First-principles data

* orthorhombic ZnHgSTe (Pmm2), Sb_Te defect, 1 in 8: DFT-PBEsol energy of substitution 1.03 eV
* marcasite FeTe2 (Pnnm), (010) surface, 12.5 Å film: DFT-PBE (remark: doubtful) workfunction 4.73 eV
* rhombohedral CuAlPBr (R3m), 2D slab, 4 layers: DFT (LDA) (remark: doubtful) workfunction 4.55 eV
* VTaC2 (R-3m): DFT-r2SCAN mean density of states in a window of roughly ±0.2 eV centred on E_F 0.389 states/eV per atom, mean Fermi speed 5.091 10⁵ m/s
* trigonal InGaSeTe (P3m1): PBE+D3(BJ) a-axis lattice constant 4.055 Å, c 16.84 Å
* triclinic LuScGeSiO7 (P1): DFT-PBE (remark: doubtful: it includes the strain energy of another functional's geometry) enthalpy of mixing ΔH_mix from the Cm end members Sc2GeSiO7 and Lu2GeSiO7 -1.427 meV per atom
* monoclinic AgInI4 (P2/m): DFT-HSE06 calculated band gap 1.35 eV
* MoRuNi (C2/m), (001) surface, 6.0 Å film: DFT-r2SCAN mean density of states in a window of roughly ±0.2 eV centred on E_F 1.098 states/eV per atom
* rhombohedral Sc2SeTe2 (R-3m): PBE+D3(BJ) volume per atom 25.9 Å^3/atom
* monoclinic ordered TaAs1.5P0.5 (Cm): DFT-r2SCAN (remark: doubtful: it includes the strain energy of another functional's geometry) enthalpy of formation -0.57 eV/atom
* orthorhombic SrTaNO2 (Pmc21), (010) surface plane, 11.5 Å film: DFT-PBE calculated E_g (direct) 1.902 eV; vs lab value: bulk SrTaNO2 (I4/mcm): optical gap 2.1 eV (powder, diffuse reflectance onset)
* W2AlN (P63/mmc), neutral W vacancy, 32-atom cell, from the pure elements: optB88-vdW (remark: doubtful: it includes the strain energy of another functional's geometry) defect formation enthalpy ΔH_f -0.13 eV
* bcc iron (Im-3m), (110) surface plane, 8.0 Å film: BLYP workfunction 4.11 eV; vs lab value: work function 5.05 eV (bcc, single crystal, (110) face)
* trigonal In6Sb3PAs2 (P3m1): PET-OMAD-S+D3(BJ) (machine-learned potential) enthalpy of formation -0.03 eV/atom
* rhombohedral Ag2Al5 (R-3m), neutral V_Al defect (site 2 of 3), 28-atom cell, Ag-rich: MACE-MPA-0 (machine-learned potential) defect formation enthalpy ΔH_f 0.70 eV
* tetragonal KCu4S3 (P4/mmm), neutral H_i defect, 32-atom cell, from the pure elements: WC (remark: doubtful: it includes the strain energy of another functional's geometry) defect formation enthalpy ΔH_f 0.44 eV
* rhombohedral Li5TlIn (R3m): DFT (LDA) mean density of states in a window of roughly ±0.4 eV centred on E_F 0.325 states/eV per atom
* germanium monosulfide, neutral V_Ge defect in a sheet, 32-atom cell: HSE03 ionization potential (IP) 5.51 eV
* Mg3SiGe2N6 (P31m): DFT-PBEsol m_e* 0.18 m0
* BiInS3, Sn_In defect in a sheet, 1 in 7: DFT-PBEsol a-axis lattice constant 3.891 Å, vertical distance between the top and bottom atoms 6.326 Å, mean dopant-site bond length (CN = 6) 2.731 Å, per-atom area change ΔA/A_0 0.150 %
* zircon-type LuPO4 (I41/amd): HSE06@PBE calculated E_g (direct) 7.996 eV; vs lab value: band gap 8.27 eV (approximate value)
* tetragonal CsTlClI (P4mm): DFT-r2SCAN enthalpy of formation -1.53 eV/atom
* tetragonal CrWMo2O12 (P4): DFT-PBEsol calculated density 4.888 g/cm^3, mean NN distance 1.762 Å, a-axis lattice constant 5.089 Å, c 8.130 Å, mean W–neighbor distance (5 nearest neighbors) 1.860 Å, mean Cr–neighbor distance (5 nearest neighbors) 1.755 Å
* AlGaAsSb (Pm): rSCAN (remark: doubtful: it includes the strain energy of another functional's geometry) enthalpy of mixing ΔH_mix from the P3m1 end members Ga2AsSb and Al2AsSb 4.119 meV per atom